DFT results

[r2SCAN] In2GaPAs2 (space group #44), Ti incorporated on the In sublattice (Ti(In)) (next to 4 As), substitution level 1/10: calculated largest gap near E_F = 0.486 eV, calculated occupied-unoccupied gap = 0.049 eV
[HSE06] magnesium metatitanate, two-dimensional (2D) nanosheet: E_vac − E_VBM = 6.17 eV
[PBEsol] TaSiC2 (space group #186), neutral C vacancy (V(C)) (3-fold site), pure-element reservoirs, 32-atom supercell: formation energy E_f = 1.47 eV
[PBE] ScInGa2Al4N8 (space group #107) (remark: doubtful: the gap is so narrow that the bands may be inverted): m_h* (harmonic average over directions) = 0.547 m₀
[SCAN] argutite (germanium oxide), neutral O self-interstitial (O(i)), 24-atom supercell at -2% equibiaxial strain parallel to (001), Ge-rich growth conditions (remark: doubtful: it includes the strain energy of another functional's geometry): formation energy E_f = 6.46 eV
[PBEsol] Ga2AlSbAs2 (space group #156), (11-20) facet, 6.2 Å thick film: avg. NN distance r_NN = 2.488 Å, extent of the slab's atomic coordinates along the surface normal = 4.971 Å, shortest interatomic contact = 2.432 Å
[PBE] indium monobismuthide (space group #129), (001) facet, 9.8 Å thick film (remark: doubtful): DOS near E_F (about ±0.2 eV) = 0.322 states/eV per atom
[PBE] rutile MgF2 (space group P42/mnm), (100) surface, 9.4 Å film: avg. NN distance r_NN = 1.969 Å, extent of the slab's atomic coordinates along the surface normal = 9.038 Å, shortest interatomic contact = 1.918 Å
[PBEsol+D3(BJ)] Ga2TeSe (space group #156), two-dimensional (2D) nanosheet, 2-layer: cleavage energy E_cl = 0.51 J/m^2
[PBE+D3] BiSbSeTe2 (space group #10), two-dimensional (2D) nanosheet, 1-layer: E_vac − E_VBM = 5.13 eV
[PBEsol] Si2N2O (space group Cmc21): calculated largest gap near E_F = 4.824 eV, calculated occupied-unoccupied gap = 4.824 eV
[HSE06@PBE] Ga2SeS (space group #31), (100) facet, 7.5 Å thick film: E_vac − E_VBM = 6.26 eV
[r2SCAN] Cd3SnTe4 (space group P4/mmm): unit-cell parameter a = 4.362 Å, cell parameter along the c axis = 12.22 Å
[PBE] platinum(IV) sulfide (space group #164), two-dimensional (2D) nanosheet, 4-layer: electron affinity = 4.90 eV
[LDA] Cs2CdHgCl6 (cesium cadmium mercury chloride) (space group #225): volume per atom = 27.3 A^3/atom
[HSE06] half-Heusler ScPtSb, Fe incorporated on the Pt sublattice (Fe(Pt)), substitution level 1/8: calculated occupied-unoccupied gap = 0.228 eV, largest local spin magnetic moment μ_spin = 2.374 Bohr magnetons